Calculated properties

Formula; Space group; Theory; Formation enthalpy [eV per atom]
Zr-Au-Ga compound ZrAuGa; F-43m; DFT (PBEsol); -0.6
titanium zirconium molybdenum carbide (Ti2ZrMoC4); Pmmm; PET-OMat-S (machine-learned potential); -0.7